Computed values

According to PBEsol + Kubo-Greenwood, non-crystalline Ta$_{72}$C$_{18}$N$_{10}$ (static configuration from a melt quench) (remark: the same calculation in r2SCAN missed its lab check on glasses; a learned potential made the glass) has a residual resistivity ρ$_0$ of 182 μΩ-cm.